Compound & Symmetry & Case & Method & Remark & Result \\
\hline
C2 Nb1 Ta1 & - & film, in (10-10) orientation,, about 8 Å thick, with phosphorus in place of the outermost carbon & GGA-PBEsol & - & workfunction 5.00 eV \\
InGaAlP3 & P3m1 & Ge substituting for In, 1 in 4 & PBE0 & - & theoretical energy of the lowest unoccupied state relative to the highest occupied state 0.000 eV \\
Al2 Ga3 N6 Sc1 & Cm & - & GGA-PBEsol & - & formation energy from the elements -1.07 eV per atom \\
NaH & Fm-3m & (001) surface, 16.8 Å film & GGA-PBE & doubtful: it includes the strain energy of another functional's geometry & surface energy 0.19 J m⁻² \\